DFT results

| Compound | Symmetry | Case | Method | Work function [eV] |
|---|---|---|---|---|
| tetragonal Mg5Pd4Ni(110) | P4/mmm | 8.5 Å thick film | HISS | 3.94 |